Formula	Symmetry	System	Method	Result
Sr$_4$AlGe$_3$	Pmm2	-	r2SCAN	elastic modulus c$_{44}$ 26.4 GPa; elastic modulus c$_{55}$ 27.7 GPa; elastic modulus c$_{66}$ 40.0 GPa
Sr$_2$AuZn$_3$Sn$_4$	P-4m2	Sn-119 Mossbauer data	r2SCAN	mean isomer shift δ with respect to CaSnO$_3$ or SnO$_2$ 2.05 mm/s
K3HoY2Se6	C2/m	-	r2SCAN+rVV10	E$_{form}$ -2.06 eV/atom
HfVGa	I4/mmm	-	r2SCAN	Hf 5d orbital occupancy per atom 3.0; Hf 5d-band center vs. E$_F$ (occupied states) -1.71 eV; V 3d orbital occupancy per atom 3.9; V 3d-band center vs. E$_F$ (occupied states) -1.57 eV; Ga 4s orbital occupancy per atom 1.1; Ga 4s-band center vs. E$_F$ (occupied states) -6.88 eV